- Ir3InB (iridium indium boride) (space group R-3m), Hg dopant on an In site (Hg_{In}), 1 in 7: r2SCAN meta-GGA a-axis lattice constant 5.857 Å, lattice constant c 7.174 Å, mean dopant-site bond length (CN = 12) 2.981 Å, ΔV/V (per-atom volumes) 0.137 %